Simulation summary

substitutional V on the W site in amorphous Ta40W35Si25, site-averaged by PBEsol on r2SCAN geometries (remark: not checked against measurements; a learned potential made the glass; only 2 sites gave a value; sites were chosen for an easy hop of the host's atom) => binding energy to a neighbouring W vacancy (positive if they attract) 0.05 eV
Ag on W's site in amorphous WN, mean over sites by DFT-r2SCAN (remark: not checked against measurements; a learned potential made the glass; only 2 sites gave a value; sites were chosen for an easy hop of the host's atom) => binding energy to a neighbouring W vacancy (positive if they attract) 0.14 eV
Ga on W's site in amorphous Ni55W45, mean over sites by RPBE on r2SCAN geometries (remark: not checked against measurements; a learned potential made the glass; only 1 site gave a value; sites were chosen for an easy hop of the host's atom) => binding energy to a neighbouring W vacancy (positive if they attract) 0.03 eV